Simulation summary

formula, symmetry, theory, compression modulus [GPa]
LiSrSb, "P63/mmc, #194", SevenNet-l3i5+D3(BJ) (machine-learned potential), 38